ordered Fe5Ga0.5Al2.5 (No. 5), neutral iron-site vacancy (11-fold site), 32-atom cell
functional: BEEF-vdW
remark: doubtful: the cells may differ in a second way, such as a distortion that only some of them made, so their differences needn't come from the stated change
mean density of states in a window of roughly ±0.4 eV centred on E_F: 0.704 states/eV per atom
spin polarisation near the Fermi level: -43.07 %
M_tot per cell: 41.35 μB
largest atomic spin magnetic moment: 2.407 μB

SrAg2Al5 (No. 71), magnesium incorporated on the silver sublattice, 1 in 8
functional: r2SCAN
lattice parameter along the a axis: 4.184 Å
b lattice parameter: 7.507 Å
unit-cell edge length c: 10.22 Å
average bond length at the dopant site (7 nearest neighbors): 2.774 Å
atomic volume change ΔΩ/Ω_0: 1.216 %